Computed values

Task: estimate the DFT-r2SCAN result for P impurity at the Σ5 (210)[001] symmetric tilt grain boundary in face-centered cubic Ir (lowest-energy site, one solute atom per 0.83 nm²).
Answer: shortest P-Ir distance from the solute 2.29 Å, Bader charge of the P solute 0.22 e and Voronoi volume of the P solute 14.0 Å³